Simulation summary

At the r²SCAN shifted to the HSE06 gap+SOC level, KCaBiF6 (P-6) shows a refractive index n (λ → ∞) of 1.67, an ion-clamped dielectric constant of 2.81, a n at 589 nm of 1.70, a double refraction at long wavelengths of 0.016, an optical anisotropy Δn (589 nm) of 0.016 and an Abbe coefficient of 41.